1. CsFe2SiAs (space group I4mm), (100) surface plane, 3.7 Å film: DFT-PBE net magnetic moment μ 0.86 μB/atom
2. MnZn (space group Pm-3m), (110) surface plane, 6.2 Å film: DFT (LDA) net magnetic moment μ 1.58 μB/atom
3. layered perovskite Sr2VO4, (001) surface plane, 18.9 Å film: AM05 net magnetic moment μ 0.11 μB/atom
4. NiPO3 (space group C2/m), nanosheet, 2 layers: DFT (LDA) (remark: not the ground state) net magnetic moment μ 0.40 μB/atom